Computed values

the reaction cyclo[CCH2CH2CCHCH2CHCH]* → cyclo[CCCH2CH2CCHCH2CH]* + H* on Ir(100) by r²SCAN+rVV10//rev-vdW-DF2 (remark: the same calculation in rev-vdW-DF2 missed its lab check) -> reaction barrier measured from the adsorbed reactant 0.25 eV